Calculated properties

cubic CaPd2In (Fm-3m) by r²SCAN, from the optical spectrum => Drude plasma energy ħω_p 6.90 eV
trigonal Na3CaSi8 (P-3m1) by r²SCAN, from the optical spectrum => Drude plasma energy ħω_p 3.57 eV
cubic Cu9Zn2Si2 (I-43m) by r²SCAN, from the optical spectrum => Drude plasma energy ħω_p 4.34 eV
orthorhombic MgZr2N3 (Immm) by r²SCAN, from the optical spectrum => Drude plasma energy ħω_p 5.06 eV
Ga4ON3 (P-43m) by r²SCAN, from the optical spectrum => Drude plasma energy ħω_p 4.16 eV
monoclinic ordered Hf2.5Zr0.5N2 (C2/m) by r²SCAN, from the optical spectrum => Drude plasma energy ħω_p 3.60 eV
TaCrGe (P-62m) by r²SCAN, from the optical spectrum => Drude plasma energy ħω_p 1.86 eV
monoclinic Na3W2O7 (P2_1/c) by r²SCAN+rVV10, from the optical spectrum => Drude plasma energy ħω_p 2.94 eV
rhombohedral Y5N3S2 (R-3m) by r²SCAN, from the optical spectrum => Drude plasma energy ħω_p 4.08 eV
trigonal GeSbTe (P-3m1) by r²SCAN+rVV10, from the optical spectrum => Drude plasma energy ħω_p 1.53 eV
trigonal Hf7C5Cl4 (P-3m1), wavelength: 555, thickness: 200 by PBEsol, from the optical spectrum => Drude plasma energy ħω_p 2.68 eV
tetragonal PbSb2 (P4/nmm) by r²SCAN+rVV10, from the optical spectrum => Drude plasma energy ħω_p 6.96 eV
LiCuMn5Te8 (P-42m), wavelength: 633, thickness: 10 by r²SCAN, from the optical spectrum => Drude plasma energy ħω_p 2.28 eV
orthorhombic LiMgGa10O16 (C222_1), wavelength: 633, thickness: 10 by PBEsol, from the optical spectrum => Drude plasma energy ħω_p 2.56 eV
hexagonal Ca3InO2 (P6_3/mmc) by r²SCAN, from the optical spectrum => Drude plasma energy ħω_p 3.77 eV
orthorhombic MgTa3O8 (Immm) by r²SCAN, from the optical spectrum => Drude plasma energy ħω_p 2.16 eV